r²SCAN+rVV10 gives the etch step (*O)SiF3 + CHF3(g) → *OCHF2 + SiF4(g) (CHF3 breaking the last Si-O back bond; once the site has reacted with 1 HF) on α-quartz SiO2(0001) at a coverage of 9.7 F nm⁻² (1.44 nm² cell) (remark: one edge is a state of the slab's back) a highest occupied level of the slab (before the step, relative to vacuum) of -9.24 eV, a lowest unoccupied level of the slab (before the step, relative to vacuum) of -2.68 eV, a highest occupied level of the slab (after the step, with any gaseous product gone, relative to vacuum) of -9.23 eV and a lowest unoccupied level of the slab (after the step, with any gaseous product gone, relative to vacuum) of -2.70 eV.